Computed values

N<sub>2</sub>NbV in Ama2 / PBE / E<sub>form</sub>: -1.11 eV per atom